Simulation summary

formula  space group  system  theory  remark  result
zinc blende AlN with Gd on 8.33% of the cation sites  -  stress-free, one quasi-random Al44Gd4N48 cell  HSE06 on r2SCAN+rVV10 geometries  this method missed its lab check; 4f levels left out  computed Eg (counting any defect levels) 4.2 eV
polar Pca2₁ phase of ZrO₂ with 6.25 cat.% Sc and compensating vacancies on 1.56% of O sites  -  (111) film, in-plane biaxial strain +1%, a single quasi-random Zr₃₀Sc₂O₆₃ configuration, best (lowest) unconstrained path found for reversing P in 32 f.u.  HSE06 on r2SCAN+rVV10 geometries  -  computed Eg (at the transition state) 5.4 eV
180° domain wall of (010) orientation in ZrO₂ in its polar orthorhombic Pca2_1 structure  -  tetragonal mode not reversed, polar layers shifted ½ cell, strain ⊥ P: 0% along a, +3% along b  HSE06 on r2SCAN+rVV10 geometries  not checked against measurements  computed Eg (of a single domain, on the supercell's k-mesh) 5.4 eV; computed Eg (with the walls, on the supercell's k-mesh) 5.4 eV; valence band edge relative to the single-domain value 0.03 eV; CBM relative to the single-domain CBM 0.01 eV
single-layer HfS₂ capped with an oppositely oriented PtS₂ monolayer in the AbC AcB arrangement  -  stacking sequence read from the bottom up, capital letters denote anions, lattice-matched by strain  rev-vdW-DF2 with spin-orbit coupling  not checked against measurements  computed Eg 0.9 eV
tetragonal (P42/nmc) ZrO2 with Lu on 3.12% of the cation sites and Ta on 3.12% of the cation sites  -  stress-free, one quasi-random Zr30LuTaO64 cell  HSE06 on r2SCAN+rVV10 geometries  not checked against measurements  computed Eg (counting any defect levels) 5.5 eV
wurtzite ZnO co-doped with Li (8.33% of cation sites) and B (8.33% of cation sites)  -  σ = 0, single SQS configuration, Zn₄₀Li₄B₄O₄₈  hybrid DFT (HSE06)  this method missed its lab check  computed Eg (counting any defect levels) 2.7 eV
tetragonal (P42/nmc) ZrO2 with Si on 6.25% of the cation sites  -  clamped to the polar phase's (001) plane at +2% biaxial strain, in its own lowest orientation, one quasi-random Zr30Si2O64 cell  DFT-PBEsol  not checked against measurements; the tetragonal cell is distorted, and is tetragonal only on average  computed Eg (counting any defect levels) 3.9 eV
Hf₀.₅Zr₀.₅O₂ in the tetragonal P42/nmc phase with 12.5% lutetium and 12.5% tantalum substitution on the cation sublattice  -  σ = 0, single SQS configuration, Hf₁₂Zr₁₂Lu₄Ta₄O₆₄  hybrid DFT (HSE06)  not checked against measurements  computed Eg (counting any defect levels) 5.4 eV
Al:HfO₂ in the antipolar Pbca phase, 6.25 cation% Al, with compensating V_O on 1.56% of O sites  -  εxx = εyy = +1% referred to the polar phase's (111) plane, this phase's own lowest-energy orientation, one SQS realization, Hf₃₀Al₂O₆₃  DFT (LDA)  not checked against measurements  computed Eg (counting any defect levels) 3.8 eV
polar orthorhombic (Pca21) Hf0.5Zr0.5O2 with Ti on 6.25% of the cation sites  -  (111) film at -1% biaxial strain, one quasi-random Hf15Zr15Ti2O64 cell, lowest unconstrained path found for polarization reversal in 32 formula units  HSE06 on r2SCAN+rVV10 geometries  -  computed Eg (at the transition state) 4.7 eV
(La, Nb) co-doped monoclinic ZrO₂ (P21/c) with 6.25% La and 6.25% Nb on the cation sites  -  εxx = εyy = -2% referred to the polar phase's (001) plane, this phase's own lowest-energy orientation, one SQS realization, Zr₂₈La₂Nb₂O₆₄  DFT (LDA)  not checked against measurements  computed Eg (counting any defect levels) 3.1 eV
rock salt-type AlN:In (41.7% of cations)  -  σ = 0, single SQS configuration, Al₂₈In₂₀N₄₈  HSE06 on r2SCAN+rVV10 geometries  this method missed its lab check  computed Eg (counting any defect levels) 3.3 eV
rs-AlN with 8.33 cation% Mg and 8.33 cation% Zr  -  σ = 0, single SQS configuration, Al₄₀Mg₄Zr₄N₄₈  DFT (r2SCAN)  the same calculation in HSE06 missed its lab check  computed Eg (counting any defect levels) 2.3 eV
layered hexagonal (held flat) Al0.75Sc0.25N with B on 8.33% of the cation sites  -  clamped to the wurtzite phase's (0001) plane at -2% biaxial strain, one quasi-random Al32Sc12B4N48 cell  HSE06 on r2SCAN+rVV10 geometries  this method missed its lab check  computed Eg (counting any defect levels) 3.2 eV
Lu-doped wurtzite AlN with Lu on 33.3% of cation sites  -  (0001) film, εxx = εyy = +3%, single SQS cell (Al₃₂Lu₁₆N₄₈)  DFT-PBEsol  the same calculation in HSE06 missed its lab check  computed Eg (counting any defect levels) 2.6 eV
polar Pca2₁ phase of ZrO₂ with 6.25 cat.% Al and compensating vacancies on 1.56% of O sites  -  εxx = εyy = 0% referred to the polar phase's (111) plane, this phase's own lowest-energy orientation, one SQS realization, Zr₃₀Al₂O₆₃  HSE06 on r2SCAN+rVV10 geometries  not checked against measurements  computed Eg (counting any defect levels) 5.2 eV
Ba₃Ti₂O₇  Fmm2  -  HSE06 on r2SCAN+rVV10 geometries  -  computed Eg 3.8 eV
rock salt AlN with Sc on 33.3% of the cation sites  -  stress-free, one quasi-random Al32Sc16N48 cell  DFT (r2SCAN)  the same calculation in HSE06 missed its lab check  computed Eg (counting any defect levels) 1.7 eV
t-Hf₀.₅Zr₀.₅O₂:Gd (P42/nmc) with 6.25% Gd on the cation sublattice and 1.56% charge-compensating V_O on the O sublattice  -  εxx = εyy = +2% referred to the polar phase's (001) plane, this phase's own lowest-energy orientation, one SQS realization, Hf₁₅Zr₁₅Gd₂O₆₃  HSE06 on r2SCAN+rVV10 geometries  not checked against measurements; the tetragonal cell is distorted, and is tetragonal only on average; 4f levels left out  computed Eg (counting any defect levels) 5.5 eV
aluminum–silicon co-doped tetragonal ZrO₂ (P42/nmc), on 12.5% and 6.25% of cation sites respectively, with 3.12% of O sites vacant as compensation  -  σ = 0, single SQS configuration, Zr₂₆Al₄Si₂O₆₂  HSE06 on r2SCAN+rVV10 geometries  not checked against measurements  computed Eg (counting any defect levels) 5.4 eV
tetragonal (P42/nmc) ZrO2 with N on 3.12% of the anion sites and H on 3.12% of the anion sites  -  Zr₃₂O₆₀N₂H₂ supercell, cell shape and volume relaxed to zero stress  DFT (LDA)  not checked against measurements  computed Eg (counting any defect levels) 3.3 eV
t-ZrO₂:Yb (P42/nmc) with 18.8% Yb on the cation sublattice and 4.69% charge-compensating V_O on the O sublattice  -  σ = 0, single SQS configuration, Zr₂₆Yb₆O₆₁  r2SCAN+rVV10  not checked against measurements; nearer to cubic than to tetragonal; 4f levels left out  computed Eg (counting any defect levels) 4.3 eV
non-polar orthorhombic (Pbcn) HfO2 with Y on 6.25% of the cation sites and Nb on 6.25% of the cation sites  -  stress-free, one quasi-random Hf28Y2Nb2O64 cell  HSE06 on r2SCAN+rVV10 geometries  not checked against measurements  computed Eg (counting any defect levels) 5.2 eV
(31-40)-oriented 180° domain wall in MgS with the wurtzite structure  -  kinked IDB*, kink spacing 3½ cells, migrating by kink motion, -3% biaxial strain perpendicular to the polar axis  r2SCAN+rVV10  not checked against measurements; small changes of the gap are unreliable  computed Eg (of a single domain, on the supercell's k-mesh) 4.2 eV; computed Eg (with the walls, on the supercell's k-mesh) 4.3 eV; valence band edge relative to the single-domain value -0.02 eV; CBM relative to the single-domain CBM 0.03 eV
5-layer stack of MoS2 in AbA BcB CaC AbA BaB stacking  -  anion positions in capital letters, lowest atomic plane first  rev-vdW-DF2 with spin-orbit coupling  not checked against measurements  computed Eg 0.9 eV
t-ZrO₂:Sr (P42/nmc) with 9.38% Sr on the cation sublattice and 4.69% charge-compensating V_O on the O sublattice  -  σ = 0, single SQS configuration, Zr₂₉Sr₃O₆₁  hybrid DFT (HSE06)  not checked against measurements; the tetragonal cell is distorted, and is tetragonal only on average; nearer to cubic than to tetragonal  computed Eg (counting any defect levels) 5.2 eV
In-doped m-HfO₂ (P21/c), 12.5 cat% In, with 3.12% compensating O vacancies  -  σ = 0, single SQS configuration, Hf₂₈In₄O₆₂  DFT (r2SCAN)  not checked against measurements  computed Eg (counting any defect levels) 4.1 eV
Y,Ce-codoped polar orthorhombic (Pca2_1) ZrO₂ with Y on 12.5% and Ce on 6.25% of the cation sites and compensating vacancies on 3.12% of the O sites  -  0 GPa, one Zr₂₆Y₄Ce₂O₆₂ quasirandom supercell, lowest of the unconstrained ferroelectric switching paths found, 32 formula units  HSE06 on r2SCAN+rVV10 geometries  the polar phase is strongly distorted  computed Eg (at the transition state) 3.6 eV
polar orthorhombic (Pca21) ZrO2 with Er on 6.25% of the cation sites and compensating vacancies on 1.56% of the O sites  -  (001) film at -2% biaxial strain, one quasi-random Zr30Er2O63 cell  HSE06 on r2SCAN+rVV10 geometries  not checked against measurements; 4f levels left out  computed Eg (counting any defect levels) 4.8 eV
Be-substituted wurtzite Al₀.₆₇Sc₀.₃₃N, 18.8% on cation sites, with 6.25% of N sites vacant to compensate  -  σ = 0, single SQS configuration, Al₂₃Sc₁₆Be₉N₄₅  HSE06 on r2SCAN+rVV10 geometries  this method missed its lab check  computed Eg (counting any defect levels) 3.0 eV
Be-doped wurtzite ZnO with Be on 8.33% of cation sites  -  (0001) film, εxx = εyy = -1%, single SQS cell (Zn₄₄Be₄O₄₈)  HSE06 on r2SCAN+rVV10 geometries  this method missed its lab check  computed Eg (counting any defect levels) 2.8 eV
monoclinic HfO₂ (P21/c)  -  pinned to the (011) surface mesh of the polar phase at +1% biaxial strain, own lowest-energy film orientation  DFT (LDA)  not checked against measurements  computed Eg 4.1 eV